Simulation summary

crystal, symmetry, functional, result
Mn₂TaSe₆, "C2/m, No. 12", r²SCAN+rVV10, "sizes of spin moments (with spin-orbit coupling, Mn) 3.46 μB; sizes of spin moments (with spin-orbit coupling, Ta) 0.17 μB; net spin moment (with spin-orbit coupling) 6.79 μB per formula unit"
BaMnAgAs₂, "I4̄m2, No. 119", r2SCAN meta-GGA, field gradient Vzz (Ba) 0.36 ×10²¹ V/m²; field gradient's asymmetry (Ba) 0.00; quadrupole coupling size (Ba) 2.05 MHz; highest NQR line (Ba) 1.02 MHz; field gradient Vzz (Mn) 1.52 ×10²¹ V/m²; field gradient's asymmetry (Mn) 0.00
Sr7In3O2, Cmmm, r2SCAN meta-GGA, bulk modulus 40 GPa
Li2CdGe, Fm-3m, r2SCAN meta-GGA, interband ε2 (0.5 eV) 29; interband ε2 (0.75 eV) 6.7; interband ε2 (1 eV) 3.3; interband ε2 (1.25 eV) 3.3; interband ε2 (1.5 eV) 12; interband ε2 (2 eV) 51
NiGa₄, "Im3̄m, No. 229", r2SCAN meta-GGA, reflectance (450 nm) 59 %; reflectance (550 nm) 78 %; reflectance (633 nm) 70 %; reflectance (650 nm) 70 %
ScRhPdSb, "F4̄3m, No. 216", r2SCAN meta-GGA, "electrons per atom (filled shells, Sc 3d) 1.8; band centre from the Fermi level (filled shells, Sc 3d) -2.79 eV; electrons per atom (filled shells, Rh 4d) 8.6; band centre from the Fermi level (filled shells, Rh 4d) -2.47 eV; electrons per atom (filled shells, Pd 4d) 9.4; band centre from the Fermi level (filled shells, Pd 4d) -3.65 eV"
Zn₆Ga₈Sn, "R3̄, No. 148", r2SCAN meta-GGA, reflectance (450 nm) 87 %; reflectance (550 nm) 86 %; reflectance (633 nm) 85 %; reflectance (650 nm) 85 %
BaAuSi, P-6m2, r2SCAN meta-GGA, states at Fermi level with spin-orbit coupling 0.75 per eV per atom
MgRh₂Ge₂, "I4/mmm, No. 139", r2SCAN meta-GGA, absorption of a small sphere in water (400 to 700 nm) 17 μm²/μm³; absorption of a small sphere in water (700 to 1350 nm) 6.4 μm²/μm³
La2EuS4, I-42d, r2SCAN meta-GGA, magnetisation 0.49 T
C₁₄H₂₂Cd₂N₆O₁₂, "P1̄, No. 2", r²SCAN+SOC, valence spin splitting 0.00 meV; valence spin splitting coefficient α 0.00 eV Å; conduction spin splitting 0.00 meV; conduction spin splitting coefficient α 0.00 eV Å
RbCdAsO₄, "P2₁/m, No. 11", r2SCAN meta-GGA, electron effective mass 0.43 electron masses